When an O atom (bonded to 1 Ga and 2 Zn at 1.82 to 1.98 Å) in low-density non-crystalline InGaZnO₄ (mass density 5.53 g/cm³) (quenched structure 7, no defects) is calculated with HSE06 on r2SCAN geometries (remark: such values missed their lab check; a learned potential made the glass), the NQCC C_Q for ¹⁷O is 5.77 MHz. When a surface O atom (bonded to Si, and to Si of the adsorbate; 0.4 Å below the adsorbate-free surface's top heavy atom) beside the adsorbed product of the step O-SiH2I* + H2O → O-SiH2(OH)* + HI (earlier: SiH2I2 binds at O-H and loses I as HI) on amorphous SiO₂ surface at a coverage of 4.1 OH per nm² (0.69 nm⁻² coverage) is calculated with PBEsol ΔSCF on r2SCAN+rVV10 geometries (remark: its lab check passed, but had no case like this; one small patch, and a learned potential made the glass; the surface is metastable, as it has a lower form; the product may have lower forms), the E_B(O 1s) (adsorbate-free surface E_vac = 0, calibrated to one experimental line) is 538.13 eV and the XPS chemical shift of O 1s from the substrate component is -0.03 eV.